Computed values

Formula; Symmetry; Case; Theory; Remark; Result
Nb6AgPd3; Amm2, No. 38; -; r²SCAN; -; "D(E) averaged from about 0.2 eV below to about 0.2 eV above E_F 0.716 states/eV per atom; Hill-averaged shear modulus G_H 60.28 GPa; VRH Young's modulus 162.6 GPa; ν_VRH 0.349; speed of sound (longitudinal, polycrystalline) 5.194 km/s; v_t (polycrystal) 2.503 km/s"
Ti2TaAl3; Cmmm, No. 65; -3.6% strain applied along the [100] axis; r²SCAN; -; "D(E) averaged from about 0.2 eV below to about 0.2 eV above E_F 0.626 states/eV per atom; strain-induced change in total energy 7.585 meV/atom; uniaxial stress (tension positive) -3.486 GPa"
Fe5Al3; Im-3m, No. 229; biaxially strained by +2% in the (001) plane; PBEsol; -; "D(E) averaged from about 0.2 eV below to about 0.2 eV above E_F 1.035 states/eV per atom; near-E_F spin polarization -41.47 %; largest local spin magnetic moment μ_spin 2.163 Bohr magnetons; magneto-crystalline anisotropy energy per atom (positive values indicate an easy axis) 0.017 meV/atom; uniaxial magnetocrystalline anisotropy constant K_u (positive for easy axis) 0.236 MJ/m³; orbital contribution to the magnetic moment of the most magnetic element 0.034 Bohr magnetons"
MnTiZr6; P-6m2, No. 187; -; r²SCAN; -; "D(E) averaged from about 0.2 eV below to about 0.2 eV above E_F 0.950 states/eV per atom; near-E_F spin polarization 25.43 %; largest local spin magnetic moment μ_spin 3.972 Bohr magnetons"
Ta3Zr2Fe2; C2/m, No. 12; (001)-plane biaxial strain: +2.4%, cell clamped out of plane; HSE06; -; "D(E) averaged from about 0.2 eV below to about 0.2 eV above E_F 0.610 states/eV per atom; strain-induced change in total energy 23.27 meV/atom; mean biaxial stress (tension positive) 8.305 GPa"
Ca2Pt2GaSn3; Cm, No. 8; external pressure of 1.5 GPa; v2-sregTM; -; D(E) averaged from about 0.2 eV below to about 0.2 eV above E_F 0.305 states/eV per atom
YNiO2; P4/mmm, No. 123; using the LaNiO2 cell parameters; PBEsol; -; "D(E) averaged from about 0.2 eV below to about 0.2 eV above E_F 0.333 states/eV per atom; average Fermi velocity 4.711 10⁵ m/s; near-E_F spin polarization -12.50 %; Hill-averaged shear modulus G_H 43.57 GPa; VRH Young's modulus 115.0 GPa; second-order elastic constant C11 260.4 GPa"
LaAu2GeSb; P4/nmm; on the lattice of LaPd2GeSb; PBEsol; -; D(E) averaged from about 0.2 eV below to about 0.2 eV above E_F 0.289 states/eV per atom
Pd7In; I4/mmm; -; LDA (VWN); -; D(E) averaged from about 0.2 eV below to about 0.2 eV above E_F 1.320 states/eV per atom
AgCu8; P-31m, No. 162; -0.5% strain applied along the [1-100] axis; TM; doubtful: the k-mesh, or the interpolation on it, may be too coarse; D(E) averaged from about 0.2 eV below to about 0.2 eV above E_F 0.269 states/eV per atom
PuRhGa; P-62m; -; HSE06; not the ground state; "D(E) averaged from about 0.2 eV below to about 0.2 eV above E_F 0.590 states/eV per atom; near-E_F spin polarization 16.41 %; largest local spin magnetic moment μ_spin 4.825 Bohr magnetons"
BaCaTaNbO6; F-43m, No. 216; -; HSE06; -; D(E) averaged from about 0.2 eV below to about 0.2 eV above E_F 0.228 states/eV per atom
LaCuO3; R-3c, No. 167; +2% [11-20] uniaxial strain, lateral dimensions fixed; PBEsol; -; "D(E) averaged from about 0.2 eV below to about 0.2 eV above E_F 0.278 states/eV per atom; strain-induced change in total energy 3.033 meV/atom; uniaxial stress (tension positive) 4.700 GPa"
Pt2Se3; Cmcm, No. 63; -; rev-vdW-DF2; -; D(E) averaged from about 0.2 eV below to about 0.2 eV above E_F 0.288 states/eV per atom
PtMo2Se2Te4; P-6m2, No. 187; -; rev-vdW-DF2; -; D(E) averaged from about 0.2 eV below to about 0.2 eV above E_F 0.405 states/eV per atom
W3Si2; P4/mbm, No. 127; -; r²SCAN; -; "D(E) averaged from about 0.2 eV below to about 0.2 eV above E_F 0.529 states/eV per atom; Hill-averaged shear modulus G_H 98.27 GPa; VRH Young's modulus 263.0 GPa; second-order elastic constant C11 363.0 GPa; second-order elastic constant C12 248.2 GPa; second-order elastic constant C13 217.0 GPa"
Hf2C3; Cmcm, No. 63; using the Hf2B3 cell parameters; LDA; -; D(E) averaged from about 0.2 eV below to about 0.2 eV above E_F 0.272 states/eV per atom
Sc2InS; R-3m, No. 166; +3% [1-100] uniaxial strain, lateral dimensions fixed; MS0; -; "D(E) averaged from about 0.2 eV below to about 0.2 eV above E_F 0.473 states/eV per atom; average Fermi velocity 4.127 10⁵ m/s"
PdNiGe2; P21/m, No. 11; external pressure of 6 GPa; r²SCAN; -; D(E) averaged from about 0.2 eV below to about 0.2 eV above E_F 0.307 states/eV per atom
ordered Ta0.6Nb0.4C; Immm, No. 71; (010)-plane biaxial strain: +2.25%, cell clamped out of plane; r2SCAN-L; -; D(E) averaged from about 0.2 eV below to about 0.2 eV above E_F 0.364 states/eV per atom
Ba2Zn7Sn; P-4m2, No. 115; -; HSE06; -; D(E) averaged from about 0.2 eV below to about 0.2 eV above E_F 0.504 states/eV per atom
IrCo3Ni2; Amm2, No. 38; -; LDA; -; "D(E) averaged from about 0.2 eV below to about 0.2 eV above E_F 1.231 states/eV per atom; near-E_F spin polarization -31.12 %; largest local spin magnetic moment μ_spin 1.759 Bohr magnetons"
CdI2-type vanadium ditelluride; -; (0001)-plane biaxial strain: +3%, cell clamped out of plane; LDA; -; "D(E) averaged from about 0.2 eV below to about 0.2 eV above E_F 0.852 states/eV per atom; average Fermi velocity 2.785 10⁵ m/s; near-E_F spin polarization 0.07 %; largest local spin magnetic moment μ_spin 0.409 Bohr magnetons"
Ni2CuSn4; R-3m, No. 166; -; WC; -; D(E) averaged from about 0.2 eV below to about 0.2 eV above E_F 0.365 states/eV per atom
Sc2W; I4/mmm, No. 139; using the U2W cell parameters; HSE06; -; "D(E) averaged from about 0.2 eV below to about 0.2 eV above E_F 0.959 states/eV per atom; average Fermi velocity 3.201 10⁵ m/s"
CoNiCuAl2; P3m1, No. 156; external pressure of 3 GPa; PBEsol; -; D(E) averaged from about 0.2 eV below to about 0.2 eV above E_F 0.559 states/eV per atom
Sr2Os4GeP3; Amm2, No. 38; external pressure of 3 GPa; PBEsol; -; D(E) averaged from about 0.2 eV below to about 0.2 eV above E_F 0.378 states/eV per atom
Zr6FeGaSn; P-6, No. 174; (0001)-plane biaxial strain: -3%, cell clamped out of plane; r²SCAN; -; "D(E) averaged from about 0.2 eV below to about 0.2 eV above E_F 1.052 states/eV per atom; strain-induced change in total energy 32.61 meV/atom; mean biaxial stress (tension positive) -8.790 GPa"
Au6Cd; R-3, No. 148; external pressure of 5 GPa; PBEsol; -; D(E) averaged from about 0.2 eV below to about 0.2 eV above E_F 0.292 states/eV per atom
MgAu2CoC; P4/mmm; on the lattice of MgRh2CoC; r²SCAN; -; "D(E) averaged from about 0.2 eV below to about 0.2 eV above E_F 0.410 states/eV per atom; near-E_F spin polarization -60.24 %; Hill-averaged shear modulus G_H 64.79 GPa; VRH Young's modulus 180.9 GPa; second-order elastic constant C11 539.6 GPa; second-order elastic constant C12 241.4 GPa"
FeIr4In3; P4/mmm, No. 123; biaxially strained by +1.2% in the (001) plane; PBEsol; -; "D(E) averaged from about 0.2 eV below to about 0.2 eV above E_F 0.469 states/eV per atom; near-E_F spin polarization -27.07 %; largest local spin magnetic moment μ_spin 3.184 Bohr magnetons; orbital contribution to the magnetic moment of the most magnetic element 0.107 Bohr magnetons; strain-induced change in total energy 2.636 meV/atom; mean biaxial stress (tension positive) 1.933 GPa"
La6C2SnSb; Fm-3m; -; PBEsol; -; "D(E) averaged from about 0.2 eV below to about 0.2 eV above E_F 0.642 states/eV per atom; Hill-averaged shear modulus G_H 41.99 GPa; VRH Young's modulus 104.4 GPa; second-order elastic constant C11 139.9 GPa; second-order elastic constant C12 31.65 GPa; second-order elastic constant C44 35.40 GPa"